DFT results

monoclinic Ga2Al2GeO8 (space group Cm), neutral vacant gallium site (VGa) (4-fold site), 26-atom supercell, elemental reference states by MACE-MPA-0 (machine-learned potential) -> formation energy E_f 9.2 eV
trigonal InGa2N3 (space group P3m1), neutral vacant nitrogen site (VN) (site 2 of 6), 36-atom supercell, elemental reference states by PET-OMat-S (machine-learned potential) -> formation energy E_f 2.8 eV
Mg6Zn2BN (space group P4/mmm), neutral Zn vacancy, 40-atom cell, from the pure elements by r²SCAN+rVV10 -> formation energy E_f 0.2 eV
cubic Ga4As3N (space group P-43m), neutral vacant gallium site (VGa), 32-atom supercell, elemental reference states by DFT-PBE -> formation energy E_f 2.3 eV
orthorhombic TaWCN (space group Pmm2), neutral vacant tantalum site (VTa), 32-atom supercell, elemental reference states by DFT-PBE -> formation energy E_f 5.4 eV
Cs2RbAgF6 (space group Fm-3m), neutral Ag vacancy, 40-atom cell, from the pure elements by DFT (LDA) (remark: doubtful: it includes the strain energy of another functional's geometry) -> formation energy E_f 4.8 eV
trigonal ordered WS0.75Se1.25 (space group P3m1), neutral selenium antisite on the tungsten site (SeW) (site 1 of 4), 36-atom supercell, elemental reference states by MACE-MPA-0+D3(BJ) (machine-learned potential) -> formation energy E_f 4.2 eV
Al2AsSb (space group C222), neutral Sb-on-As antisite (site 2 of 2), 24-atom cell, from the pure elements by DFT-r2SCAN (remark: doubtful: it includes the strain energy of another functional's geometry) -> formation energy E_f 0.9 eV
hexagonal tantalum nitride (space group P-62m), neutral oxygen interstitial defect (O_i), N-rich environment, 36 atoms per supercell by SevenNet-0 (machine-learned potential) -> formation energy E_f -2.1 eV
trigonal GeSi3C3Sn (space group P3m1), neutral vacant carbon site (VC) (next to 4 Si), 32-atom supercell, elemental reference states by SevenNet-l3i5 (machine-learned potential) -> formation energy E_f -0.2 eV
VMoS2Se2 (space group P-6m2), neutral Mo vacancy, 24-atom cell, from the pure elements by optB88-vdW (remark: doubtful: it includes the strain energy of another functional's geometry) -> formation energy E_f 6.4 eV
trigonal ordered MoS1.5Se0.5 (space group P-3m1), neutral vacant molybdenum site (VMo) (next to 6 S), 36-atom supercell, elemental reference states by PBE+D3(BJ) -> formation energy E_f 6.8 eV
tetragonal LaMn2Ge2 (space group I4/mmm), neutral vacant lanthanum site (VLa), 25-atom supercell, elemental reference states by PET-OMat-S (machine-learned potential) -> formation energy E_f 3.8 eV
CrTiHfN3 (space group Imm2), neutral Hf vacancy, 30-atom cell, from the pure elements by MACE-MPA-0 (machine-learned potential) -> formation energy E_f 3.0 eV
trigonal SnPt2S3Se3 (space group P3m1), neutral vacant platinum site (VPt) (next to 6 S), 36-atom supercell, elemental reference states by DFT (LDA) (remark: doubtful: it includes the strain energy of another functional's geometry) -> formation energy E_f 4.3 eV
monoclinic ordered Ge0.25Si0.75O2 (space group C2), neutral vacant silicon site (VSi) (site 2 of 2), 24-atom supercell, elemental reference states by DFT-PBEsol -> formation energy E_f 15.6 eV
hexagonal magnesium sulfide (space group P6_3mc), neutral vacant magnesium site (VMg) (site 2 of 4), Mg-rich environment, 48 atoms per supercell by DFT-PBE (remark: doubtful: it includes the strain energy of another functional's geometry) -> formation energy E_f 6.0 eV
orthorhombic In5AlSb6 (space group Pmm2), neutral vacant indium site (VIn) (site 2 of 3), 24-atom supercell, elemental reference states by revPBE (remark: doubtful: it includes the strain energy of another functional's geometry) -> formation energy E_f 1.6 eV
monoclinic Mg2TiSiO6 (space group Cm), neutral vacant oxygen site (VO) (next to 1 Si), 30-atom supercell, elemental reference states by DFT-PBEsol (remark: doubtful: it includes the strain energy of another functional's geometry) -> formation energy E_f 5.8 eV
tetragonal magnesium chromite (space group I4_1/amd), neutral chromium antisite on the magnesium site (CrMg), 28-atom supercell, elemental reference states by DFT-PBE (remark: doubtful) -> formation energy E_f 3.5 eV
monoclinic InGa2Al3N6 (space group Cm), neutral vacant nitrogen site (VN) (site 6 of 6), 36-atom supercell, elemental reference states by PET-OMat-S (machine-learned potential) -> formation energy E_f 3.3 eV
trigonal In3As2Sb (space group P3m1), neutral indium antisite on the antimony site (InSb), 24-atom supercell, elemental reference states by DFT-PBEsol (remark: doubtful) -> formation energy E_f 1.0 eV
triclinic ordered Hf0.25Zr0.75S2 (space group P1), neutral fluorine interstitial defect (F_i), 24-atom supercell, elemental reference states by SevenNet-0 (machine-learned potential) -> formation energy E_f -2.4 eV
monoclinic Sr3Zn4Sb4 (space group C2/m), neutral vacant strontium site (VSr) (17-fold site), 33-atom supercell, elemental reference states by DFT-PBEsol -> formation energy E_f 1.9 eV
Ta2NbN3 (space group R32), neutral Ta vacancy, 24-atom cell, from the pure elements by MACE-MPA-0 (machine-learned potential) -> formation energy E_f 2.2 eV
Co2NiSi6 (space group C2/m), neutral O interstitial, 36-atom cell, from the pure elements by DFT-r2SCAN (remark: doubtful: it includes the strain energy of another functional's geometry) -> formation energy E_f -1.2 eV
monoclinic Ga5AlP2As4 (space group Pm), neutral phosphorus antisite on the arsenic site (PAs) (site 3 of 4), 24-atom supercell, elemental reference states by DFT-PBE (remark: doubtful: it includes the strain energy of another functional's geometry) -> formation energy E_f -0.3 eV
Mg2SSe (space group Cm), neutral Se vacancy (site 2 of 3), 36-atom cell, from the pure elements by MS2 (remark: doubtful: it includes the strain energy of another functional's geometry) -> formation energy E_f 4.0 eV
loellingite iron diarsenide, neutral iron antisite on the arsenic site (FeAs), As-rich environment, 24 atoms per supercell by DFT-PBE -> formation energy E_f 3.3 eV
C15 CaIr2 (space group Fd-3m), neutral Ca vacancy, 24-atom cell, Ca-rich by PET-OMAD-S (machine-learned potential) -> formation energy E_f 3.9 eV
Co3NiFe4 (space group Im-3m), neutral Ni vacancy, 32-atom cell, from the pure elements by SevenNet-0 (machine-learned potential) -> formation energy E_f 1.0 eV
monoclinic SnPt3SSe7 (space group Pm), neutral vacant platinum site (VPt) (next to 2 S and 4 Se), 24-atom supercell, elemental reference states by PBE+D3(BJ) -> formation energy E_f 3.0 eV